Calculated properties

At the rev-vdW-DF2 level, HCOOH adsorbed on Mo(321) shows a closest O(ads)–Mo(surf) contact of 2.00 Å, a closest C(ads)–Mo(surf) contact of 2.29 Å, a length of the longest O-C bond within the adsorbed species of 1.46 Å, a r(C–H) within the adsorbate of 1.10 Å and a r(O–H) within the adsorbate of 0.99 Å.
According to HSE06, an O vacancy holding one H in amorphous InGaZnO4 (cooled at 3 K/ps) (mean over sites) (remark: a learned potential made the glass; not checked against measurements; leaves out levels buried in the valence band, so may be too shallow; some of its traps are shallow in r2SCAN, and may ionise in a larger cell) has an occupied defect-state KS energy minus CBM energy, charge -1 of -1.04 eV.
At the HSE06 + Boltzmann transport with a constant mean free path level, orthorhombic MgNiGe in Pnma (structure optimized with r2SCAN, axes chosen so that c > a > b) (remark: the same calculation in r2SCAN missed its lab check; the mean Hall coefficient's sign depends on the scattering that is assumed; so anisotropic that a polycrystal's value can lie far from the mean) shows a low-field Hall coefficient R_0 for H ∥ a at T = 295 K of -0.746 ×10⁻¹⁰ m³/C, a low-field ordinary Hall constant at 295 K for a field applied along the b direction (positive if hole-like) of -0.275 ×10⁻¹⁰ m³/C, a weak-field ordinary Hall constant at 295 K for a c-axis field (positive if hole-like) of -0.533 ×10⁻¹⁰ m³/C and a direction-averaged ordinary low-field Hall coefficient R_H at 295 K (negative for electrons) of -0.518 ×10⁻¹⁰ m³/C.
According to B2GP-PLYP-D3(BJ)//ωB97X-D3(BJ), the gas-phase dissociative ionization e⁻ + SiH2Me2 → SiHMe2 + H⁺ + 2 e⁻ (remark: not checked against measurements) has a thermochemical reaction threshold ΔE(0 K) of 17.46 eV.